First-principles data

Q: What does r²SCAN give for F at a vacancy trap on the N sublattice of dititanium nitride (P42/mnm) (F coordinated by 6 Ti, vacancy formation energy included, F from HF releasing H2, removed N referenced to elemental N) (remark: not checked against measurements)?
A: The energy of solution ΔE_sol (ZPE not included) is 3.73 eV and the zero-point-corrected energy of solution ΔE_sol is 3.68 eV.

Q: What does HSE give for Pt at an interstitial site (Pt_i) in beta-trisilicon tetranitride (P63/m) (charge +1, spin 1/2, about Ci symmetry, nucleus: Si with 4 N at 1.71 to 1.77 Å, 2.84 Å from the atom with the most spin, mean of 2 alike)?
A: The net spin within the atom's Voronoi cell is -0.002 electrons and the PAW-sphere p spin population of the atom is -0.001 electrons.

Q: What does r²SCAN give for an O atom (bonded to 2 In and 2 Zn; 2.71 Å from the defect) at an O vacancy holding two H (charge 0; as two H on metals; the missing O was bonded to 3 In and 1 Ga; nearest metals Ga at 1.9 Å, In at 2.3 Å, In at 2.3 Å, In at 2.4 Å and In at 3.5 Å) in amorphous In-Ga-Zn-O (In:Ga:Zn = 5:1:3) (remark: such values missed their lab check; a learned potential made the glass)?
A: The ¹⁷O NMR quadrupolar coupling parameter C_Q is 2.66 MHz and the asymmetry ηQ of the quadrupole coupling tensor is 0.78.

Task: estimate the r2SCAN+rVV10 result for one Ni atom on a free-standing pristine MoSe2 monolayer with the trigonal prismatic 1H structure (remark: this method missed its lab check).
Answer: Eb at the lowest-energy site, relative to the free atom (positive = bound) 2.85 eV, transition-state energy for penetration relative to the free atom -1.42 eV, energy change on moving one Ni atom from the bulk to its most stable site 2.00 eV and transition-state energy for passing through the sheet, relative to bulk Ni 3.43 eV

Task: estimate the r2SCAN+rVV10 result for the ligand transfer O* + NbF5 → O-NbF4* + F*, which hands F to a top Ti atom (originally bonded to 5 O) on anatase TiO2(101) without adsorbates (in-plane supercell area: 1.55 nm2) (remark: not checked against measurements; a higher saddle may lie on the way).
Answer: barrier height measured from the adsorbed state 0.43 eV, relative energy of the transition state, with the separated reactants as zero -1.69 eV and activation barrier in the reverse direction 0.19 eV

Task: estimate the DD-PBE0 + transition-state theory with r2SCAN prefactors result for an interstitial H2 molecule in a-InGaZnO of composition In:Ga:Zn = 4:2:3 (mean over sites beside voids) (remark: a learned potential made the glass; not checked against measurements).
Answer: log10 of the hop frequency (s⁻¹) of H2 over its lowest migration barrier at 100 °C, q = 0 -7.7, log10 of the hop frequency (s⁻¹) of H2 over its lowest migration barrier at 250 °C, q = 0 -1.9 and log10 of the hop frequency (s⁻¹) of H2 over its lowest migration barrier at 400 °C, q = 0 1.3

Task: estimate the PBE0-D3(BJ)//ωB97X-D3(BJ) result for the gas-phase dissociative electron attachment e⁻ + BMe2F → BMe2⁻ + F (remark: not checked against measurements).
Answer: thermochemical reaction threshold ΔE(0 K) 7.22 eV

Task: estimate the RPBE on rescaled rev-vdW-DF2 geometries result for Al-substituted Ta(110) (one host atom replaced in the top layer) (remark: the same calculation in rev-vdW-DF2 missed its lab check on pure metals).
Answer: substitutional formation energy E_form (Al supplied by solid aluminum, Ta removed to solid tantalum) -0.84 eV and segregation energy ΔE_seg referenced to a like site 4.6 Å beneath the surface (negative values favour this site) -0.50 eV

Q: What does GGA-PBEsol give for diffusion of the Si vacancy along the coincidence interface of Pnma NiSi(010) with Ta-terminated WC-type TaN(0001) (5:19 surface unit cells, twist angle 7.4°, in-plane strain in TaN of 3.5% and -3%) (remark: the same calculation in r2SCAN missed its lab check; an idealized interface)?
A: The migration barrier Em, [100] direction is 1.33 eV, the migration barrier Em, [00-1] direction is 1.33 eV, the excess migration barrier over bulk for the easiest direction is 0.38 eV and the migration barrier in the easiest direction minus the bulk's, plus the segregation energy is -0.59 eV.

Q: What does RPBE//r2SCAN+rVV10 give for the reaction Zn* + 2 F* + 2 Hacac(g) → Zn vacancy + Zn(acac)2(g) + 2 HF(g) at a top Zn atom (originally bonded to 5 F) on ZnF2 surface with (110) orientation (in-plane supercell area: 1.65 nm2) (remark: r2SCAN+rVV10 missed its lab check on which materials etch)?
A: The overall reaction energy per atom removed is 1.30 eV.

Task: estimate the RPBE on rescaled rev-vdW-DF2 geometries result for N_Ir in IrSi(011) (Si-terminated, site depth 0.6 Å) (c > a > b cell setting, N does not stay on the site when relaxed) (remark: the same calculation in rev-vdW-DF2 missed its lab check on pure metals; reference state: a whole plane shifted sideways, so it may depend on the slab's size).
Answer: segregation energy ΔE_seg referenced to a like site 3.5 Å beneath the surface (negative values favour this site) -0.16 eV

Task: estimate the r2SCAN ΔSCF on HSE06 geometries result for a Hf atom (bonded to 5 O at 1.93 to 2.25 Å; 2.4 Å from the defect's centre; 0.5 Å into the amorphous HfO2 from the interface) at an O vacancy with added 2 H (charge +4; 1.2 Å into the amorphous InGaZn4O7 from the interface) in a stack of amorphous HfO2 on an amorphous InGaZn4O7 substrate (remark: atoms' shifts narrowly missed their lab check; one small model of the interface; includes a wider rearrangement of the stack; the passivant doesn't stay bonded at the defect; the frozen core made Hf's shifts 21% too large in test molecules).
Answer: Hf 4f core-level shift with respect to the mean binding energy in the interior of a-HfO2 without the defect 0.74 eV